Simulation summary

r²SCAN gives Cu2Te (C2/m) a signed spin polarisation of the current (majority +, minority −) of 0.00 %, a lowest Drude plasma frequency in any crystal direction of 1.60 eV, a maximum directional plasma frequency ωp,max of 4.21 eV, a ρ0λ of 29.7 10⁻¹⁶ Ω m², a ρλ along the best axis of 17.7 10⁻¹⁶ Ω m² and a resistivity × electron MFP, worst axis of 101.5 10⁻¹⁶ Ω m².
r2SCAN+rVV10 predicts that tetragonal Hf2Si3 (I-4m2) has a signed spin polarisation of the current (majority +, minority −) of 0.00 %, an RMS Fermi velocity vF,rms of 4.56 10⁵ m/s, a lowest Drude plasma frequency in any crystal direction of 2.11 eV, a ρ0λ of 29.2 10⁻¹⁶ Ω m², a ρλ along the best axis of 25.0 10⁻¹⁶ Ω m² and a resistivity × electron MFP, worst axis of 44.3 10⁻¹⁶ Ω m².
r²SCAN gives KHgZnF6 (F-43m) a signed spin polarisation of the current (majority +, minority −) of -17 %, a lowest Drude plasma frequency in any crystal direction of 2.80 eV, a maximum directional plasma frequency ωp,max of 2.80 eV, a ρ0λ of 26.0 10⁻¹⁶ Ω m², a ρλ along the best axis of 26.0 10⁻¹⁶ Ω m² and a resistivity × electron MFP, worst axis of 26.0 10⁻¹⁶ Ω m².
r²SCAN predicts that cubic HgTl3 (Pm-3m) has a signed spin polarisation of the current (majority +, minority −) of 0.00 %, a lowest Drude plasma frequency in any crystal direction of 8.71 eV, a maximum directional plasma frequency ωp,max of 8.71 eV, a ρ0λ of 8.1 10⁻¹⁶ Ω m², a ρλ along the best axis of 8.1 10⁻¹⁶ Ω m² and a resistivity × electron MFP, worst axis of 8.1 10⁻¹⁶ Ω m².
r²SCAN predicts that rhombohedral Cu3ZnGa3 (R3m) has a signed spin polarisation of the current (majority +, minority −) of 0.00 %, a lowest Drude plasma frequency in any crystal direction of 7.66 eV, a maximum directional plasma frequency ωp,max of 7.86 eV, a ρ0λ of 9.8 10⁻¹⁶ Ω m², a ρλ along the best axis of 9.6 10⁻¹⁶ Ω m² and a resistivity × electron MFP, worst axis of 10.1 10⁻¹⁶ Ω m².
r²SCAN predicts that orthorhombic ScZr5Ni3 (Fmmm) has a signed spin polarisation of the current (majority +, minority −) of 0.00 %, a lowest Drude plasma frequency in any crystal direction of 2.14 eV, a maximum directional plasma frequency ωp,max of 2.46 eV, a ρ0λ of 20.2 10⁻¹⁶ Ω m², a ρλ along the best axis of 16.6 10⁻¹⁶ Ω m² and a resistivity × electron MFP, worst axis of 22.8 10⁻¹⁶ Ω m².
r2SCAN+rVV10 gives Ba2TaNbO6 (Fm-3m) a signed spin polarisation of the current (majority +, minority −) of 0.00 %, an RMS Fermi velocity vF,rms of 6.98 10⁵ m/s, a lowest Drude plasma frequency in any crystal direction of 4.76 eV, a ρ0λ of 15.1 10⁻¹⁶ Ω m², a ρλ along the best axis of 15.1 10⁻¹⁶ Ω m² and a resistivity × electron MFP, worst axis of 15.1 10⁻¹⁶ Ω m².
r²SCAN gives tetragonal Cu2In3Ga (P-4m2) a signed spin polarisation of the current (majority +, minority −) of 0.00 %, a lowest Drude plasma frequency in any crystal direction of 7.84 eV, a maximum directional plasma frequency ωp,max of 8.10 eV, a ρ0λ of 9.8 10⁻¹⁶ Ω m², a ρλ along the best axis of 9.6 10⁻¹⁶ Ω m² and a resistivity × electron MFP, worst axis of 10.3 10⁻¹⁶ Ω m².
r²SCAN predicts that orthorhombic Ta2NbB2 (Cmmm) has a signed spin polarisation of the current (majority +, minority −) of 0.00 %, a lowest Drude plasma frequency in any crystal direction of 4.13 eV, a maximum directional plasma frequency ωp,max of 5.39 eV, a ρ0λ of 15.5 10⁻¹⁶ Ω m², a ρλ along the best axis of 11.7 10⁻¹⁶ Ω m² and a resistivity × electron MFP, worst axis of 18.6 10⁻¹⁶ Ω m².
r²SCAN predicts that rhombohedral Sn5Sb6 (R-3m) has a signed spin polarisation of the current (majority +, minority −) of 0.00 %, a lowest Drude plasma frequency in any crystal direction of 4.52 eV, a maximum directional plasma frequency ωp,max of 5.84 eV, a ρ0λ of 17.2 10⁻¹⁶ Ω m², a ρλ along the best axis of 15.1 10⁻¹⁶ Ω m² and a resistivity × electron MFP, worst axis of 23.6 10⁻¹⁶ Ω m².
r²SCAN gives rhombohedral BiTe4 (R-3m) a signed spin polarisation of the current (majority +, minority −) of 0.00 %, a lowest Drude plasma frequency in any crystal direction of 5.68 eV, a maximum directional plasma frequency ωp,max of 7.40 eV, a ρ0λ of 11.3 10⁻¹⁶ Ω m², a ρλ along the best axis of 10.0 10⁻¹⁶ Ω m² and a resistivity × electron MFP, worst axis of 15.6 10⁻¹⁶ Ω m².
r²SCAN predicts that Sc3V5N (P4/mmm) has a signed spin polarisation of the current (majority +, minority −) of 0.00 %, a lowest Drude plasma frequency in any crystal direction of 1.46 eV, a maximum directional plasma frequency ωp,max of 2.40 eV, a ρ0λ of 22.1 10⁻¹⁶ Ω m², a ρλ along the best axis of 17.7 10⁻¹⁶ Ω m² and a resistivity × electron MFP, worst axis of 43.3 10⁻¹⁶ Ω m².